Computed values

formula & system & theory & remark & result \\
\hline
gaseous InCl2(OPh) & name: dichloro(phenoxo)indium & G0W0@ωB97X-D3(BJ)//ωB97X-D3(BJ) & not checked against measurements & ionization energy of occupied level 8, counted from the highest, degenerate levels grouped 14.0 eV; ionization energy of occupied level 9, counted from the highest, degenerate levels grouped 14.5 eV; ionization energy of occupied level 10, counted from the highest, degenerate levels grouped 14.6 eV; ionization energy of occupied level 11, counted from the highest, degenerate levels grouped 15.1 eV; ionization energy of occupied level 12, counted from the highest, degenerate levels grouped 15.7 eV; ionization energy of occupied level 13, counted from the highest, degenerate levels grouped 16.4 eV \\
gaseous InMe2(OiPr) & name: isopropoxodimethylindium & G0W0@ωB97X-D3(BJ)//ωB97X-D3(BJ) & not checked against measurements & ionization energy of occupied level 8, counted from the highest, degenerate levels grouped 14.5 eV; ionization energy of occupied level 9, counted from the highest, degenerate levels grouped 14.9 eV; ionization energy of occupied level 10, counted from the highest, degenerate levels grouped 15.8 eV; ionization energy of occupied level 11, counted from the highest, degenerate levels grouped 18.6 eV; ionization energy of occupied level 12, counted from the highest, degenerate levels grouped 21.8 eV; ionization energy of occupied level 13, counted from the highest, degenerate levels grouped 22.1 eV \\
gaseous AlCl2(NHtBu) & name: (tert-butylamido)dichloroaluminium & G0W0@ωB97X-D3(BJ)//ωB97X-D3(BJ) & not checked against measurements & ionization energy of occupied level 8, counted from the highest, degenerate levels grouped 13.4 eV; ionization energy of occupied level 9, counted from the highest, degenerate levels grouped 13.6 eV; ionization energy of occupied level 10, counted from the highest, degenerate levels grouped 14.2 eV; ionization energy of occupied level 11, counted from the highest, degenerate levels grouped 14.4 eV; ionization energy of occupied level 12, counted from the highest, degenerate levels grouped 15.0 eV; ionization energy of occupied level 13, counted from the highest, degenerate levels grouped 15.5 eV \\
gaseous [ZnBr2]2 & name: zinc dibromide dimer & G0W0@ωB97X-D3(BJ)//ωB97X-D3(BJ) & not checked against measurements & ionization energy of occupied level 8, counted from the highest, degenerate levels grouped 12.7 eV; ionization energy of occupied level 9, counted from the highest, degenerate levels grouped 14.0 eV; ionization energy of occupied level 10, counted from the highest, degenerate levels grouped 14.4 eV; ionization energy of occupied level 11, counted from the highest, degenerate levels grouped 18.5 eV; ionization energy of occupied level 12, counted from the highest, degenerate levels grouped 23.8 eV; ionization energy of occupied level 13, counted from the highest, degenerate levels grouped 24.9 eV \\
gaseous Si(CF3)F & name: fluoro(trifluoromethyl)silicon & G0W0@ωB97X-D3(BJ)//ωB97X-D3(BJ) & not checked against measurements & ionization energy of occupied level 8, counted from the highest, degenerate levels grouped 20.3 eV; ionization energy of occupied level 9, counted from the highest, degenerate levels grouped 23.5 eV; ionization energy of occupied level 10, counted from the highest, degenerate levels grouped 38.0 eV; ionization energy of occupied level 11, counted from the highest, degenerate levels grouped 40.5 eV \\
gaseous SnClBr3 & name: tribromochlorotin & G0W0@ωB97X-D3(BJ)//ωB97X-D3(BJ) & not checked against measurements & ionization energy of occupied level 8, counted from the highest, degenerate levels grouped 25.6 eV \\
gaseous AlMe2(Me-amd) & name: (N,N'-dimethylacetamidinato)dimethylaluminium & G0W0@ωB97X-D3(BJ)//ωB97X-D3(BJ) & not checked against measurements & ionization energy of occupied level 8, counted from the highest, degenerate levels grouped 13.2 eV; ionization energy of occupied level 9, counted from the highest, degenerate levels grouped 14.0 eV; ionization energy of occupied level 10, counted from the highest, degenerate levels grouped 14.4 eV; ionization energy of occupied level 11, counted from the highest, degenerate levels grouped 14.7 eV; ionization energy of occupied level 12, counted from the highest, degenerate levels grouped 15.0 eV; ionization energy of occupied level 13, counted from the highest, degenerate levels grouped 16.0 eV \\
gaseous SiH2FBr & name: bromofluorosilane & G0W0@ωB97X-D3(BJ)//ωB97X-D3(BJ) & not checked against measurements & ionization energy of occupied level 8, counted from the highest, degenerate levels grouped 24.7 eV; ionization energy of occupied level 9, counted from the highest, degenerate levels grouped 37.7 eV \\
gaseous SnF4(PMe3) & name: tetrafluoro(trimethylphosphine)tin & G0W0@ωB97X-D3(BJ)//ωB97X-D3(BJ) & not checked against measurements & ionization energy of occupied level 8, counted from the highest, degenerate levels grouped 15.3 eV; ionization energy of occupied level 9, counted from the highest, degenerate levels grouped 15.7 eV; ionization energy of occupied level 10, counted from the highest, degenerate levels grouped 16.3 eV; ionization energy of occupied level 11, counted from the highest, degenerate levels grouped 16.7 eV; ionization energy of occupied level 12, counted from the highest, degenerate levels grouped 17.7 eV; ionization energy of occupied level 13, counted from the highest, degenerate levels grouped 19.6 eV \\
gaseous GaCl2I & name: dichloroiodogallium & G0W0@ωB97X-D3(BJ)//ωB97X-D3(BJ) & not checked against measurements & ionization energy of occupied level 8, counted from the highest, degenerate levels grouped 21.7 eV; ionization energy of occupied level 9, counted from the highest, degenerate levels grouped 24.9 eV; ionization energy of occupied level 10, counted from the highest, degenerate levels grouped 25.5 eV; ionization energy of occupied level 11, counted from the highest, degenerate levels grouped 28.2 eV; ionization energy of occupied level 12, counted from the highest, degenerate levels grouped 28.3 eV \\
gaseous TeH(NCO) & name: hydrido(isocyanato)tellurium & G0W0@ωB97X-D3(BJ)//ωB97X-D3(BJ) & not checked against measurements & ionization energy of occupied level 8, counted from the highest, degenerate levels grouped 17.5 eV; ionization energy of occupied level 9, counted from the highest, degenerate levels grouped 21.5 eV; ionization energy of occupied level 10, counted from the highest, degenerate levels grouped 29.0 eV; ionization energy of occupied level 11, counted from the highest, degenerate levels grouped 33.8 eV \\
gaseous SiH2(NCMe) & name: (acetonitrile)dihydridosilicon & G0W0@ωB97X-D3(BJ)//ωB97X-D3(BJ) & not checked against measurements & ionization energy of occupied level 8, counted from the highest, degenerate levels grouped 26.1 eV; ionization energy of occupied level 9, counted from the highest, degenerate levels grouped 30.3 eV \\